Calculated properties

Within r2SCAN+rVV10, with independent particles, tetragonal Ge1 Sc5 Te4 (space group I4/m, No. 87) is found to have a thin-film extinction coefficient (k) at λ = 248 nm of 1.95 and an index of refraction of the film at 248 nm of 2.22. Er3AsS2 (space group P-3m1) was studied in r2SCAN, with independent particles, where its thin-film extinction coefficient (k) at λ = 248 nm equals 1.30 and its index of refraction of the film at 248 nm equals 2.41.